Simulation summary

Calculations on a single Ti adatom on Pt(111) under 1.5% of biaxial compression with r2SCAN+rVV10 (remark: the program warned about an electronic state) yield a nearest Pt neighbor distance in the transition-state geometry of the most favorable hop of 2.27 Å, a saddle-point height over the outermost atom of the clean surface, lowest-energy hopping path of 1.69 Å, a Bader charge in the transition state (TS) of the easiest hop of 1.47 e and an adatom spin moment magnitude (Hirshfeld) at the lowest-barrier hopping saddle point of 0.00 μB.